Simulation summary

B2CoMn3 (space group No. 42)
functional: GGA-PBEsol
ΔHf: -0.4 eV per atom

AgScTe2 (space group No. 164)
functional: RPA@r2SCAN
ΔHf: -0.9 eV per atom

GaZnZr4 (space group No. 97)
functional: PET-OMAD-S (machine-learned potential)
ΔHf: -0.3 eV per atom

hR24-B3W
functional: r²SCAN
ΔHf: -0.3 eV per atom

PbH2CdO2Cl2 (space group P3m1)
functional: WC
ΔHf: -1.3 eV per atom

Pd2Au3In3 (space group P-62m)
functional: SOGGA11
ΔHf: -0.3 eV per atom

Cu3InO2 (space group No. 3)
functional: optB88-vdW
remark: doubtful: it includes the strain energy of another functional's geometry
ΔHf: -0.6 eV per atom

Hg5Sn3Se8 (space group R-3m)
functional: r²SCAN
ΔHf: -0.3 eV per atom

CaSnSr2Te4 (space group No. 10)
functional: r²SCAN
ΔHf: -1.5 eV per atom

HgMg3STe3 (space group No. 38)
functional: GGA-PBEsol
ΔHf: -0.7 eV per atom

Br2Cl4Cs2Hf (space group No. 12)
functional: vdW-DF3-opt1
ΔHf: -2.2 eV per atom

GeRu2Si7W2 (space group No. 99)
functional: MACE-MPA-0 (machine-learned potential)
ΔHf: -0.2 eV per atom

LiSrBi (space group P63/mmc)
functional: GGA-PBEsol
ΔHf: -0.9 eV per atom

N2TiW (space group No. 25)
functional: GGA-PBEsol
ΔHf: -1.2 eV per atom

AgCu2Mg (space group No. 119)
functional: PET-OMAD-S (machine-learned potential)
ΔHf: 0.0 eV per atom

Li5AlO4 (space group P2/m)
functional: HSE
ΔHf: -2.2 eV per atom

Bi3GaP4 (space group Pm)
functional: HSE
remark: doubtful: it includes the strain energy of another functional's geometry
ΔHf: 0.2 eV per atom

AlSiTe3 (space group No. 162)
functional: r2SCAN+SOC
remark: doubtful: it includes the strain energy of another functional's geometry
ΔHf: -0.3 eV per atom

Au3Ag2Sn (space group R32)
functional: r2SCAN+SOC
ΔHf: 0.0 eV per atom

AsRhSe (space group No. 198)
functional: TM
ΔHf: -0.6 eV per atom

trigonal LiNbO3
functional: RPA@r2SCAN
ΔHf: -2.7 eV per atom
measured: formation enthalpy = -1338 kJ/mol

P4SeTe5 (space group C2/m)
functional: LDA
ΔHf: 0.2 eV per atom

GeSiS4 (space group I-4)
functional: GGA-PBEsol
ΔHf: -0.5 eV per atom

Bi2FeLa6Ru (space group No. 160)
functional: GGA-PBEsol
ΔHf: -0.5 eV per atom